DFT results

Within r2SCAN + SOC, In1 K1 O8 W2 in P3̄m1 is found to have a SOC-induced valence-band spin splitting of 0.00 meV, a spin-splitting parameter α of the valence band of 0.00 eV Å, a conduction-electron spin splitting of 0.00 meV and a spin-splitting strength α in the conduction band of 0.00 eV Å.
Ca2 Cl6 Pb1 in P3̄1m was studied in r2SCAN + SOC, where its SOC-induced valence-band spin splitting equals 0.00 meV, its spin-splitting parameter α of the valence band equals 0.00 eV Å, its conduction-electron spin splitting equals 0.00 meV and its spin-splitting strength α in the conduction band equals 0.00 eV Å.
Bi1 Cu1 Pd1 S3 in P2₁2₁2₁ was studied in r2SCAN + SOC, where its SOC-induced valence-band spin splitting equals 0.00 meV and its conduction-electron spin splitting equals 86 meV.
Within r2SCAN + SOC, Ca2 O5 U1 in P2₁/c is found to have a SOC-induced valence-band spin splitting of 0.00 meV, a spin-splitting parameter α of the valence band of 0.00 eV Å, a conduction-electron spin splitting of 0.00 meV and a spin-splitting strength α in the conduction band of 0.00 eV Å.
Within r2SCAN + SOC, C14H18CdO12S2 in P-1 is found to have a SOC-induced valence-band spin splitting of 0.00 meV, a spin-splitting parameter α of the valence band of 0.00 eV Å, a conduction-electron spin splitting of 0.00 meV and a spin-splitting strength α in the conduction band of 0.00 eV Å.
Within r2SCAN + SOC, C₃H₁₀BF₄N in P2₁/m is found to have a SOC-induced valence-band spin splitting of 0.00 meV, a spin-splitting parameter α of the valence band of 0.00 eV Å, a conduction-electron spin splitting of 0.00 meV and a spin-splitting strength α in the conduction band of 0.00 eV Å.
Ge1 O1 Rb2 Se2 in P1̄ was studied in r2SCAN + SOC, where its SOC-induced valence-band spin splitting equals 0.00 meV, its spin-splitting parameter α of the valence band equals 0.00 eV Å, its conduction-electron spin splitting equals 0.00 meV and its spin-splitting strength α in the conduction band equals 0.00 eV Å.
Within r2SCAN + SOC, NH₄Y(C₂O₄)(SO₄)·H₂O in P2₁/c is found to have a SOC-induced valence-band spin splitting of 0.00 meV, a spin-splitting parameter α of the valence band of 0.00 eV Å, a conduction-electron spin splitting of 0.00 meV and a spin-splitting strength α in the conduction band of 0.00 eV Å.
Cl6 K2 Pb1 Tl2 in C2/m was studied in r2SCAN + SOC, where its SOC-induced valence-band spin splitting equals 0.00 meV, its spin-splitting parameter α of the valence band equals 0.00 eV Å, its conduction-electron spin splitting equals 0.00 meV and its spin-splitting strength α in the conduction band equals 0.00 eV Å.
Cl2 O3 Si1 Sr2 in I4/m was studied in r2SCAN + SOC, where its SOC-induced valence-band spin splitting equals 0.00 meV, its spin-splitting parameter α of the valence band equals 0.00 eV Å, its conduction-electron spin splitting equals 0.00 meV and its spin-splitting strength α in the conduction band equals 0.00 eV Å.
La6RuBr10 in P-1 was studied in r2SCAN + SOC, where its SOC-induced valence-band spin splitting equals 0.00 meV, its spin-splitting parameter α of the valence band equals 0.00 eV Å, its conduction-electron spin splitting equals 0.00 meV and its spin-splitting strength α in the conduction band equals 0.00 eV Å.
Pb1 S4 Th1 Tl2 in P2/m was studied in r2SCAN + SOC, where its SOC-induced valence-band spin splitting equals 0.00 meV, its spin-splitting parameter α of the valence band equals 0.00 eV Å, its conduction-electron spin splitting equals 0.00 meV and its spin-splitting strength α in the conduction band equals 0.00 eV Å.
KAlP in C2/m was studied in r2SCAN + SOC, where its SOC-induced valence-band spin splitting equals 0.00 meV, its spin-splitting parameter α of the valence band equals 0.00 eV Å, its conduction-electron spin splitting equals 0.00 meV and its spin-splitting strength α in the conduction band equals 0.00 eV Å.
Within r2SCAN + SOC, K2Ac2Ti3O10 in I4/mmm is found to have a SOC-induced valence-band spin splitting of 0.00 meV, a spin-splitting parameter α of the valence band of 0.00 eV Å, a conduction-electron spin splitting of 0.00 meV and a spin-splitting strength α in the conduction band of 0.00 eV Å.
C₉H₁₄O₆ in P2₁ was studied in r2SCAN + SOC, where its SOC-induced valence-band spin splitting equals 0.00 meV and its conduction-electron spin splitting equals 0.00 meV.
K2Hf3OF12 in R-3m was studied in r2SCAN + SOC, where its SOC-induced valence-band spin splitting equals 0.00 meV, its spin-splitting parameter α of the valence band equals 0.00 eV Å, its conduction-electron spin splitting equals 0.00 meV and its spin-splitting strength α in the conduction band equals 0.00 eV Å.
BaAu2P4 in Fddd was studied in r2SCAN + SOC, where its SOC-induced valence-band spin splitting equals 0.00 meV, its spin-splitting parameter α of the valence band equals 0.00 eV Å, its conduction-electron spin splitting equals 0.00 meV and its spin-splitting strength α in the conduction band equals 0.00 eV Å.
Within r2SCAN + SOC, Ag2ScAlSe4 in Pmn21 is found to have a SOC-induced valence-band spin splitting of 5 meV and a conduction-electron spin splitting of 0.00 meV.
Within r2SCAN + SOC, Ba1 Br2 Hg1 O2 Pb1 in Cm is found to have a SOC-induced valence-band spin splitting of 55 meV, a spin-splitting parameter α of the valence band of 0.21 eV Å and a conduction-electron spin splitting of 660 meV.
Within r2SCAN + SOC, Cl2 Mg1 O8 in P2₁/c is found to have a SOC-induced valence-band spin splitting of 0.00 meV, a spin-splitting parameter α of the valence band of 0.00 eV Å, a conduction-electron spin splitting of 0.00 meV and a spin-splitting strength α in the conduction band of 0.00 eV Å.
Within r2SCAN + SOC, Ca3 I8 Sn1 in R3̄m is found to have a SOC-induced valence-band spin splitting of 0.00 meV, a spin-splitting parameter α of the valence band of 0.00 eV Å, a conduction-electron spin splitting of 0.00 meV and a spin-splitting strength α in the conduction band of 0.00 eV Å.
O7 Rb3 Sc1 Si2 in P6₃/mmc was studied in r2SCAN + SOC, where its SOC-induced valence-band spin splitting equals 0.00 meV, its spin-splitting parameter α of the valence band equals 0.00 eV Å, its conduction-electron spin splitting equals 0.00 meV and its spin-splitting strength α in the conduction band equals 0.00 eV Å.
Within r2SCAN + SOC, double perovskite Ba₂YSbO₆ is found to have a SOC-induced valence-band spin splitting of 0.00 meV, a spin-splitting parameter α of the valence band of 0.00 eV Å, a conduction-electron spin splitting of 0.00 meV and a spin-splitting strength α in the conduction band of 0.00 eV Å.
Ca4 I5 Sb1 in C2/m was studied in r2SCAN + SOC, where its SOC-induced valence-band spin splitting equals 0.00 meV, its spin-splitting parameter α of the valence band equals 0.00 eV Å, its conduction-electron spin splitting equals 0.00 meV and its spin-splitting strength α in the conduction band equals 0.00 eV Å.